First-principles data

Calculations on AlZn₂LiSe₄ (I-4) with DFT (PBEsol) yield a B_0 of 53 GPa.

With Stillinger-Weber (force field), we obtain for CdHg2S2Se (Cmc21) a B_0 of 61 GPa.

With PET-OMAD-S (machine-learned potential), we obtain for GaSbSSe₃ (P1) a B_0 of 14 GPa.

With HSE12, we obtain for GaIn₃Au₄Hf₄ (P-43m) a B_0 of 128 GPa.